First-principles data

cubic O6Sc3Y [Ia-3, No. 206], electrons in the conduction band | r2SCAN + spin-orbit coupling | S at carrier concentration 1e+18 cm⁻³ and T = 900 K -645 μV K⁻¹ | S at carrier concentration 1e+19 cm⁻³ and T = 900 K -447 μV K⁻¹ | S at carrier concentration 1e+20 cm⁻³ and T = 900 K -253 μV K⁻¹ | S at carrier concentration 1e+21 cm⁻³ and T = 900 K -84 μV K⁻¹
trigonal AgF6Ta [P-31c, No. 163], electrons in the conduction band | HSE06 + spin-orbit coupling (remark: The electrons are so heavy that they may hop rather than move in bands, which the calculation assumes) | S at carrier concentration 1e+18 cm⁻³ and T = 900 K -832 μV K⁻¹ | S at carrier concentration 1e+19 cm⁻³ and T = 900 K -634 μV K⁻¹ | S at carrier concentration 1e+20 cm⁻³ and T = 900 K -435 μV K⁻¹ | S at carrier concentration 1e+21 cm⁻³ and T = 900 K -236 μV K⁻¹
CuAl3Se5 [P1], electrons | HSE06 + spin-orbit coupling | S at carrier concentration 1e+18 cm⁻³ and T = 900 K -553 μV K⁻¹ | S at carrier concentration 1e+19 cm⁻³ and T = 900 K -363 μV K⁻¹ | S at carrier concentration 1e+20 cm⁻³ and T = 900 K -208 μV K⁻¹ | S at carrier concentration 1e+21 cm⁻³ and T = 900 K -77 μV K⁻¹
monoclinic Ag2CaF6Pd [C2/m, No. 12], electrons in the conduction band | HSE06 + spin-orbit coupling (remark: The electrons are so heavy that they may hop rather than move in bands, which the calculation assumes) | S at carrier concentration 1e+18 cm⁻³ and T = 900 K -832 μV K⁻¹ | S at carrier concentration 1e+19 cm⁻³ and T = 900 K -634 μV K⁻¹ | S at carrier concentration 1e+20 cm⁻³ and T = 900 K -435 μV K⁻¹ | S at carrier concentration 1e+21 cm⁻³ and T = 900 K -232 μV K⁻¹
rhombohedral La3O6Sc [R-3, No. 148], holes | r2SCAN + spin-orbit coupling (remark: The holes are so heavy that they may hop rather than move in bands, which the calculation assumes) | S at carrier concentration 1e+18 cm⁻³ and T = 900 K 863 μV K⁻¹ | S at carrier concentration 1e+19 cm⁻³ and T = 900 K 665 μV K⁻¹ | S at carrier concentration 1e+20 cm⁻³ and T = 900 K 466 μV K⁻¹ | S at carrier concentration 1e+21 cm⁻³ and T = 900 K 269 μV K⁻¹
tetragonal BeCdP4Si2 [I-4, No. 82], electrons in the conduction band | HSE06 + spin-orbit coupling | S at carrier concentration 1e+18 cm⁻³ and T = 900 K -668 μV K⁻¹ | S at carrier concentration 1e+19 cm⁻³ and T = 900 K -470 μV K⁻¹ | S at carrier concentration 1e+20 cm⁻³ and T = 900 K -277 μV K⁻¹ | S at carrier concentration 1e+21 cm⁻³ and T = 900 K -115 μV K⁻¹
BPS4 [I222], holes | r2SCAN + spin-orbit coupling | S at carrier concentration 1e+18 cm⁻³ and T = 900 K 759 μV K⁻¹ | S at carrier concentration 1e+19 cm⁻³ and T = 900 K 560 μV K⁻¹ | S at carrier concentration 1e+20 cm⁻³ and T = 900 K 362 μV K⁻¹ | S at carrier concentration 1e+21 cm⁻³ and T = 900 K 167 μV K⁻¹
Cu3PO4 [P-43m], holes | r2SCAN + spin-orbit coupling (remark: The undoped crystal's own electrons and holes change the coefficient by 10 μV/K or more up to 10²¹ per cm³ at 300 K, up to 10²¹ at 600 K and up to 10²¹ at 900 K, and the second set's often at heavier doping and lower temperature too. Those values, of which some even have their sign reversed, hang on the overlap, and on giving electrons and holes the same relaxation time. r2SCAN can close a real gap. HSE06 gives these bands a gap of 1.15 eV) | S at carrier concentration 1e+18 cm⁻³ and T = 900 K -20 μV K⁻¹ | S at carrier concentration 1e+19 cm⁻³ and T = 900 K -20 μV K⁻¹ | S at carrier concentration 1e+20 cm⁻³ and T = 900 K -17 μV K⁻¹ | S at carrier concentration 1e+21 cm⁻³ and T = 900 K 12 μV K⁻¹
3R-WSe2 [R3m], electrons | r2SCAN + spin-orbit coupling (remark: The undoped crystal's own electrons and holes change the coefficient by 10 μV/K or more up to 10¹⁸ per cm³ at 900 K, and the second set's often at heavier doping and lower temperature too. Those values hang on the gap, and on giving electrons and holes the same relaxation time. r2SCAN usually makes a gap too narrow. HSE06 gives these bands a gap of 1.36 eV) | S at carrier concentration 1e+18 cm⁻³ and T = 900 K -644 μV K⁻¹ | S at carrier concentration 1e+19 cm⁻³ and T = 900 K -504 μV K⁻¹ | S at carrier concentration 1e+20 cm⁻³ and T = 900 K -314 μV K⁻¹ | S at carrier concentration 1e+21 cm⁻³ and T = 900 K -160 μV K⁻¹
orthorhombic K2Te2Zn [Ibam, No. 72], holes | r2SCAN + spin-orbit coupling | S at carrier concentration 1e+18 cm⁻³ and T = 900 K 717 μV K⁻¹ | S at carrier concentration 1e+19 cm⁻³ and T = 900 K 519 μV K⁻¹ | S at carrier concentration 1e+20 cm⁻³ and T = 900 K 322 μV K⁻¹ | S at carrier concentration 1e+21 cm⁻³ and T = 900 K 133 μV K⁻¹
tetragonal C24H20BRb [I-42m, No. 121], holes | r2SCAN + spin-orbit coupling (remark: The holes are so heavy that they may hop rather than move in bands, which the calculation assumes) | S at carrier concentration 1e+18 cm⁻³ and T = 900 K 820 μV K⁻¹ | S at carrier concentration 1e+19 cm⁻³ and T = 900 K 622 μV K⁻¹ | S at carrier concentration 1e+20 cm⁻³ and T = 900 K 423 μV K⁻¹ | S at carrier concentration 1e+21 cm⁻³ and T = 900 K 219 μV K⁻¹
B2 AgLi, electrons in the conduction band | r2SCAN + spin-orbit coupling (remark: The undoped crystal's own electrons and holes change the coefficient by 10 μV/K or more up to 10²¹ per cm³ at 300 K, up to 10²¹ at 600 K and up to 10²¹ at 900 K, and the second set's often at heavier doping and lower temperature too. Those values hang on the overlap, and on giving electrons and holes the same relaxation time. r2SCAN can close a real gap. HSE06 gives these bands no gap) | S at carrier concentration 1e+18 cm⁻³ and T = 900 K -9 μV K⁻¹ | S at carrier concentration 1e+19 cm⁻³ and T = 900 K -9 μV K⁻¹ | S at carrier concentration 1e+20 cm⁻³ and T = 900 K -9 μV K⁻¹ | S at carrier concentration 1e+21 cm⁻³ and T = 900 K -9 μV K⁻¹
InSb, electrons in the conduction band | r2SCAN + spin-orbit coupling (remark: The undoped crystal's own electrons and holes change the coefficient by 10 μV/K or more up to 10¹⁸ per cm³ at 600 K and up to 10¹⁹ at 900 K, and the second set's often at heavier doping and lower temperature too. Those values hang on the gap, and on giving electrons and holes the same relaxation time. r2SCAN can close a real gap. HSE06 gives these bands a gap of 0.12 eV) | S at carrier concentration 1e+18 cm⁻³ and T = 900 K -93 μV K⁻¹ | S at carrier concentration 1e+19 cm⁻³ and T = 900 K -147 μV K⁻¹
Sr6TeSe5 [C2/m], electrons | r2SCAN + spin-orbit coupling | S at carrier concentration 1e+18 cm⁻³ and T = 900 K -630 μV K⁻¹ | S at carrier concentration 1e+19 cm⁻³ and T = 900 K -432 μV K⁻¹ | S at carrier concentration 1e+20 cm⁻³ and T = 900 K -239 μV K⁻¹ | S at carrier concentration 1e+21 cm⁻³ and T = 900 K -81 μV K⁻¹
rhombohedral Ba3NaO6Ta [R-3c, No. 167], electrons in the conduction band | r2SCAN + spin-orbit coupling | S at carrier concentration 1e+18 cm⁻³ and T = 900 K -718 μV K⁻¹ | S at carrier concentration 1e+19 cm⁻³ and T = 900 K -520 μV K⁻¹ | S at carrier concentration 1e+20 cm⁻³ and T = 900 K -322 μV K⁻¹ | S at carrier concentration 1e+21 cm⁻³ and T = 900 K -125 μV K⁻¹
Zr3SnO8 [P-43m], electrons | r2SCAN + spin-orbit coupling | S at carrier concentration 1e+18 cm⁻³ and T = 900 K -845 μV K⁻¹ | S at carrier concentration 1e+19 cm⁻³ and T = 900 K -647 μV K⁻¹ | S at carrier concentration 1e+20 cm⁻³ and T = 900 K -449 μV K⁻¹ | S at carrier concentration 1e+21 cm⁻³ and T = 900 K -257 μV K⁻¹